We ran r²SCAN+rVV10 and HSE06 on TiMoTe3F (space group P3m1) and found that its static dielectric constant is 19.5.
We ran r²SCAN and r²SCAN+rVV10 on Cs2Sn(NH2)6 (space group P-3) and found that its static dielectric constant is 6.3.
We ran r²SCAN and r²SCAN+rVV10 on W2MoSe6 (space group P3m1) and found that its static dielectric constant is 11.7.
We ran r²SCAN and HSE06 on T′-phase praseodymium cuprate and found that its static dielectric constant is 16.2.